- Pd4Au5, (100) film, about 8 Å thick ({110} on the underlying cubic axes), with Cu for the outermost Au: HSE12s+SOC electron work function 4.73 eV
- Y2IrSi2 in C2/m, (010) surface, 4.2 Å film: r²SCAN electron work function 3.34 eV
- Sc2PdCu2 in P4/mbm, (101) surface, 12.3 Å film: r²SCAN+rVV10 electron work function 3.29 eV
- ZrTa3Al2C2(11-20) surface in P3m1, film 7.8 angstroms in thickness: r²SCAN electron work function 3.46 eV
- SrAuZnSi2(100) surface in I-4m2, film 4.3 angstroms in thickness: N12 electron work function 3.22 eV
- Ca2YAu3(010) surface in Cmmm, film 15.2 angstroms in thickness: HSE06 electron work function 2.86 eV
- Sc4AgZn5(110) surface in P4/mmm, film 9.3 angstroms in thickness: HSE06 electron work function 3.87 eV
- CoPt3Ni3, (010) surface slab, thickness: approx. 7 Å, indexing: ordered cell, substitution: Ru for outermost Pt: BLYP electron work function 4.50 eV
- ordered TiTa0.5Nb1.5(010) surface in P-1, film 16.0 angstroms in thickness: HSE06 electron work function 3.64 eV
- Sr2Ti2As2OF2(100) surface in I4/mmm, film 4.0 angstroms in thickness: PBEsol electron work function 3.27 eV
- YNiCuZn(11-20) surface in R3m, film 4.1 angstroms in thickness: PBEsol electron work function 4.07 eV
- SrScP, (100) surface slab, roughly 10 angstroms thick, using the ordered phase's crystallographic axes: r²SCAN electron work function 3.19 eV
- UMoC2(100) surface in Pnma, film 11.2 angstroms in thickness: r²SCAN+D3(BJ)-ATM electron work function 3.75 eV
- BaIrGe in P4/nmm, (100) surface, 10.5 Å film: HSE06 electron work function 2.53 eV
- SrCa2Zn2Si2 in R-3m, (11-20) surface, 10.4 Å film: HSE06 electron work function 3.28 eV
- CaIrCoSi2(100) surface in I-4m2, film 7.9 angstroms in thickness: HSEsol electron work function 4.23 eV
- ZrAu2Al(110) surface in Fm-3m, film 9.3 angstroms in thickness: HSEsol electron work function 4.63 eV
- GeSb2Te4(10-11) surface in R-3m, film 3.7 angstroms in thickness: LDA electron work function 5.15 eV
- Pd4Au4Ag(100) surface in I4/mmm, film 12.7 angstroms in thickness: rev-vdW-DF2 electron work function 5.29 eV
- RuAgCu2(11-20) surface in P3m1, film 5.3 angstroms in thickness: HSE06 (remark: doubtful) electron work function 4.25 eV
- TiRhCoZn(110) surface in F-43m, film 6.2 angstroms in thickness: r²SCAN electron work function 4.48 eV
- YZr2Ga, (110) surface slab, roughly 8 angstroms thick, using the ordered phase's crystallographic axes: r²SCAN electron work function 3.16 eV
- AlNbCN(11-20) surface in P3m1, film 9.7 angstroms in thickness: TASK electron work function 3.08 eV
- ZrPo(10-10) surface in P63/mmc, film 16.3 angstroms in thickness: r²SCAN+SOC electron work function 3.54 eV